* Cr₂Co (I4/mmm, tetragonal), (001) facet, thickness t = 11.1 Å: optB88-vdW density of states N(E) averaged over approximately E_F ± 0.2 eV 1.093 states/eV per atom